Computed values

According to r2SCAN shifted to the HSE06 gap, Li3Nd2HoS6 [C2/m, #12] has a refractive index at 589 nm (perpendicular to the ab plane) of 2.39, a refractive index at 589 nm (along a) of 2.51 and a refractive index at 589 nm (along b) of 2.51.